Task: estimate the ωB97M-V//ωB97X-D3(BJ) result for an intermediate in the gas-phase formation of Nb(C2H5)Cl4 and Al(C2H5)2Cl from NbCl5 and Al(C2H5)3 via ligand exchange (singlet, with both the old and the new bonds) (remark: not checked against measurements).
Answer: enthalpy at 298 K with respect to the infinitely separated reactants -83.0 kJ/mol

Task: estimate the r2SCAN-D4//ωB97X-D3(BJ) result for the product complex of the gas-phase silylation TaF5 + SiHCl3 → Ta(SiCl3)F4 + HF (singlet) (remark: not checked against measurements).
Answer: enthalpy at 298 K with respect to the infinitely separated reactants 129.9 kJ/mol

Q: What does r2SCAN-D4//ωB97X-D3(BJ) give for the reactant complex of the gas-phase reaction Hf(N(CH3)2)4 + Si(NH2)4 → Hf(NHSi(NH2)3)(N(CH3)2)3 + HN(CH3)2 (singlet; second reactant: a molecular model of an amino group; surface modeled: silicon nitride) (remark: not checked against measurements)?
A: The enthalpy at 298 K with respect to the infinitely separated reactants is -63.9 kJ/mol.

Task: estimate the r2SCAN-D4//ωB97X-D3(BJ) result for the product complex of the gas-phase silylation Nb((CH3)3CN)(N(CH3)2)3 + SiH4 → Nb((CH3)3CN)(N(CH3)2)2(SiH3) + HN(CH3)2 (singlet) (remark: not checked against measurements).
Answer: enthalpy at 298 K with respect to the infinitely separated reactants 13.6 kJ/mol

Task: estimate the PBE0-D3(BJ)//ωB97X-D3(BJ) result for the reactant complex of the gas-phase reaction HfCpCl3 + SiH(NH2)3 → HfHCpCl2 + SiCl(NH2)3 (singlet; second reactant: a molecular model of a hydride on nitride; surface modeled: silicon nitride) (remark: not checked against measurements).
Answer: enthalpy at 298 K with respect to the infinitely separated reactants -66.5 kJ/mol

Task: estimate the PW6B95-D3(BJ)//ωB97X-D3(BJ) result for the pre-reaction complex of the gas-phase ligand exchange Ta(CH3)3Cl2 + Si2H6 → TaH(CH3)2Cl2 + CH3SiH2SiH3 (singlet) (remark: not checked against measurements).
Answer: enthalpy at 298 K with respect to the infinitely separated reactants -13.1 kJ/mol

Q: What does ωB97M-V//ωB97X-D3(BJ) give for the product complex for the gas-phase ligand-exchange reaction TiI4 + Al(CH3)3 → Ti(CH3)I3 + Al(CH3)2I (singlet) (remark: not checked against measurements)?
A: The enthalpy at 298 K with respect to the infinitely separated reactants is -63.2 kJ/mol.

Q: What does PW6B95-D3(BJ)//ωB97X-D3(BJ) give for the pre-reactive complex in the gas-phase reaction of NbF5 with HN(CH3)2 forming Nb(N(CH3)2)F4 and HF (singlet) (remark: not checked against measurements)?
A: The enthalpy at 298 K with respect to the infinitely separated reactants is -130.0 kJ/mol.

Q: What does ωB97M-V//ωB97X-D3(BJ) give for the product complex of the gas-phase silylation Rh(C2H4)2(acac) + Si2H6 → Rh(C2H4)2(SiH3) + SiH3OC(CH3)(CHC(CH3)(O)) (singlet; acac: acetylacetonate) (remark: not checked against measurements)?
A: The enthalpy at 298 K with respect to the infinitely separated reactants is -128.0 kJ/mol.

Q: What does ωB97M-V//ωB97X-D3(BJ) give for the reactant complex of the gas-phase oxidative addition Rh(C2H4)Cp + HI → RhH(C2H4)CpI (singlet) (remark: not checked against measurements)?
A: The enthalpy at 298 K with respect to the infinitely separated reactants is -70.9 kJ/mol.

Task: estimate the PW6B95-D3(BJ)//ωB97X-D3(BJ) result for the product complex of the gas-phase ligand exchange InF3 + AlI3 → InF2I + AlFI2 (singlet) (remark: not checked against measurements).
Answer: enthalpy at 298 K with respect to the infinitely separated reactants -349.7 kJ/mol

Task: estimate the PBE0-D3(BJ)//ωB97X-D3(BJ) result for an intermediate in the gas-phase formation of HfHCl3 and SiHCl3 from HfCl4 and SiH2Cl2 via ligand exchange (singlet, with both the old and the new bonds) (remark: not checked against measurements).
Answer: enthalpy at 298 K with respect to the infinitely separated reactants 82.2 kJ/mol

Q: What does PBE0-D3(BJ)//ωB97X-D3(BJ) give for the product complex of the gas-phase reaction Ru(cyclo[CHCHCHCHN])(EtCp) + SiH(NH2)3 → RuH(cyclo[CHCHCHCHN]) + Si(NH2)3(cyclo[C(CH2CH3)CHCHCHCH]) (singlet; second reactant: a molecular model of a hydride on nitride; surface modeled: silicon nitride) (remark: not checked against measurements)?
A: The enthalpy at 298 K with respect to the infinitely separated reactants is 85.3 kJ/mol.

Q: What does PBE0-D3(BJ)//ωB97X-D3(BJ) give for the reactant complex of the gas-phase protolysis Ni(tmeda)Cl2 + HCOOH → Ni(tmeda)(HCOO)Cl + HCl (triplet; tmeda: tetramethylethylenediamine) (remark: not checked against measurements)?
A: The enthalpy at 298 K with respect to the infinitely separated reactants is -61.5 kJ/mol.

Q: What does ωB97M-V//ωB97X-D3(BJ) give for the reactant complex of the gas-phase reaction Hf(CH3)2Cp2 + HOSiH2OSiH2OH → Hf(OSiH2OSiH2OH)(CH3)Cp2 + CH4 (singlet; path: proton relay through the neighboring OH; second reactant: a molecular model of a pair of neighbouring silanols; surface modeled: silica) (remark: not checked against measurements)?
A: The enthalpy at 298 K with respect to the infinitely separated reactants is -28.7 kJ/mol.

Task: estimate the ωB97M-V//ωB97X-D3(BJ) result for the product complex of the gas-phase ligand exchange Rh(cod)Cp + AlH3 → RhH(cod) + AlH2Cp (singlet; cod: 1,5-cyclooctadiene) (remark: not checked against measurements).
Answer: enthalpy at 298 K with respect to the infinitely separated reactants -85.6 kJ/mol

Q: What does PW6B95-D3(BJ)//ωB97X-D3(BJ) give for the pre-reactive complex for the protonolysis reaction In(CH3)3 + CH3OH → In(CH3O)(CH3)2 + CH4 in the gas phase (singlet) (remark: not checked against measurements)?
A: The enthalpy at 298 K with respect to the infinitely separated reactants is -39.4 kJ/mol.

Task: estimate the ωB97M-V//ωB97X-D3(BJ) result for the reactant complex of the gas-phase reaction MoH2Cp2 + Si(OH)(NH2)3 → MoH(OSi(NH2)3)Cp2 + H2 (singlet; second reactant: a molecular model of a silanol on nitride; surface modeled: silicon nitride) (remark: not checked against measurements).
Answer: enthalpy at 298 K with respect to the infinitely separated reactants -36.9 kJ/mol

Task: estimate the PW6B95-D3(BJ)//ωB97X-D3(BJ) result for the entrance-channel complex of the gas-phase WO2Cl2 + H → WO2Cl + HCl abstraction (doublet) (remark: not checked against measurements; strong spin-orbit coupling is left out).
Answer: enthalpy at 298 K with respect to the infinitely separated reactants -1.3 kJ/mol

Q: What does ωB97M-V//ωB97X-D3(BJ) give for the reactant complex of the gas-phase ligand exchange Ru(Me-amd)2(CO)2 + BH3 → RuH(Me-amd)(CO)2 + BH2N(C(CH3)(NCH3))(CH3) (singlet; Me-amd: N,N'-dimethylacetamidinate) (remark: not checked against measurements)?
A: The enthalpy at 298 K with respect to the infinitely separated reactants is -129.7 kJ/mol.

Task: estimate the ωB97M-V//ωB97X-D3(BJ) result for the W(CO)5···SiH2Cl2 precursor complex on the gas-phase oxidative-addition pathway to W(SiH2Cl)Cl(CO)5 (singlet) (remark: not checked against measurements).
Answer: enthalpy at 298 K with respect to the infinitely separated reactants -104.2 kJ/mol

Q: What does PBE0-D3(BJ)//ωB97X-D3(BJ) give for the reactant complex of the gas-phase ligand exchange AlCl3 + Zn(C2H5)2 → Al(C2H5)Cl2 + Zn(C2H5)Cl (singlet) (remark: not checked against measurements)?
A: The enthalpy at 298 K with respect to the infinitely separated reactants is -46.5 kJ/mol.

Task: estimate the PW6B95-D3(BJ)//ωB97X-D3(BJ) result for the reactant complex of the gas-phase abstraction AlH(CH3)2 + H → AlH(CH2)(CH3) + H2 (doublet) (remark: not checked against measurements).
Answer: enthalpy at 298 K with respect to the infinitely separated reactants -44.9 kJ/mol

Task: estimate the PW6B95-D3(BJ)//ωB97X-D3(BJ) result for the product complex of the gas-phase reaction Al(CH3CH(CH3)O)(CH3)2 + Si(OH)(CH3)(OSiH3)2 → Al(OSi(CH3)(OSiH3)2)(CH3)2 + CH3CH(CH3)OH (singlet; second reactant: a molecular model of a silanol beside a methyl; surface modeled: a low-k organosilicate) (remark: not checked against measurements).
Answer: enthalpy at 298 K with respect to the infinitely separated reactants -147.9 kJ/mol